At the HSE level, Ag2NaS4Ta (I-42m) shows a calculated minimum direct band gap of 2.38 eV, a calculated band gap including spin-orbit coupling of 2.11 eV and a calculated lowest direct energy gap with spin–orbit effects of 2.32 eV.
At the HSE level, Cl7K3Re (Cm) shows a calculated minimum direct band gap of 3.13 eV.
At the HSE level, HfLi3Se8Y3 (R-3m) shows a calculated minimum direct band gap of 2.12 eV, a calculated band gap including spin-orbit coupling of 1.97 eV and a calculated lowest direct energy gap with spin–orbit effects of 1.97 eV.
At the HSE level, B2S5Sr2 (P1) shows a calculated minimum direct band gap of 3.71 eV and a calculated band gap including spin-orbit coupling of 3.64 eV.
At the r2SCAN+rVV10 level, AuInTe2 (P-1) shows a calculated minimum direct band gap of 0.88 eV and a calculated band gap including spin-orbit coupling of 0.40 eV.
According to HSE, TeOF2 (Pnna) has a calculated minimum direct band gap of 4.43 eV, a calculated band gap including spin-orbit coupling of 4.34 eV and a calculated lowest direct energy gap with spin–orbit effects of 4.34 eV.
According to r²SCAN, Cs2F6RbTl (Fm-3m) has a calculated minimum direct band gap of 4.84 eV and a calculated band gap including spin-orbit coupling of 4.47 eV.
According to HSE, Al2CoSe4 (R-3m) has a calculated minimum direct band gap of 1.99 eV.
According to r2SCAN+U, CrCuF6 (P-1) has a calculated minimum direct band gap of 1.11 eV.
At the HSE level, Br5Cl12Cs2 (C2/m) shows a calculated minimum direct band gap of 0.68 eV.
According to HSE, AsF3O4Sn3 (R3) has a calculated minimum direct band gap of 4.69 eV, a calculated band gap including spin-orbit coupling of 4.60 eV and a calculated lowest direct energy gap with spin–orbit effects of 4.63 eV.
At the r2SCAN+rVV10 level, PbMo2O5(SeO3)2 (P-1) shows a calculated minimum direct band gap of 2.59 eV and a calculated band gap including spin-orbit coupling of 2.41 eV.